formula & symmetry & theory & atomic volume [Å³/atom] \\
\hline
Ag$_2$Al$_6$Ba & P4/mmm, tetragonal & r2SCAN & 20.5 \\